CaAl9Bi2Sb7Te in R3m was studied in DFT-r2SCAN, where its κ_lat along the a axis at 300 K from the phonon Boltzmann equation in r2SCAN equals 16.43 W m⁻¹ K⁻¹, its κph(300 K) parallel to b from the Peierls–Boltzmann equation at the r²SCAN level equals 16.43 W m⁻¹ K⁻¹, its lattice contribution to the c-axis thermal conductivity at 300 K from Boltzmann transport theory at the r2SCAN level equals 3.78 W m⁻¹ K⁻¹, its Λ50 at 300 K (phonon BTE, r2SCAN) equals 87.6 nm, its Tr(κL)/3 of the isotopically pure material at 300 K (BTE, r2SCAN functional) equals 12.69 W m⁻¹ K⁻¹ and its four-phonon contribution to the total scattering rate of heat-carrying phonons at 300 K (BTE, r2SCAN) equals 25.4 %.

InAsS in P21/m was studied in r2SCAN+rVV10, where its net magnetization equals 0.00 μ_B/atom.

Within DFT-r2SCAN, Rb2CdZn4As4(100) in Cmcm is found to have a γ_surf of 0.37 J m⁻².

Ga2SeS2 in R3m was studied in HSE06+D3, where its net magnetization equals 0.00 μ_B/atom.